{"compound": "4H-SiC", "system": "carbon-on-silicon antisite defect adjacent to a boron-on-silicon substitution, 4H polytype, charge 0, C1 symmetry, atom: the defect's C, with 4 C as neighbours", "method": "r2SCAN", "remark": "further local modes may be missing", "maximum eigenvalue of the atom's 3×3 on-site Hessian block (all other atoms frozen) [eV/Å²]": 26.3, "on-site IFC (intermediate axis, other atoms fixed) [eV/Å²]": 20.9, "smallest eigenvalue of the on-site force-constant matrix with all other atoms held fixed [eV/Å²]": 17.4}